Simulation summary

r2SCAN-D4//ωB97X-D3(BJ) run on the reactant complex of the gas-phase protolysis RhCl(CO)2 + CH3C(O)OH → Rh(CH3C(O)O)(CO)2 + HCl, singlet (remark: not checked against measurements) finished: 298 K enthalpy referenced to the isolated reactants = -142.7 kJ/mol